Simulation summary

A neutral iridium vacancy (V_Ir) in rhombohedral SrRu2IrGa4 (R-3m) (32-atom supercell) was studied in DFT-HSE06, where its electronic DOS in a window of about ±0.4 eV centered on the Fermi energy equals 0.402 states/eV per atom.
A platinum-on-silver substitution (Pt_Ag) in rhombohedral Ca4AuAg2 (R-3m) (1/8 substitution) was studied in DFT-r2SCAN, where its electronic DOS in a window of about ±0.4 eV centered on the Fermi energy equals 0.639 states/eV per atom.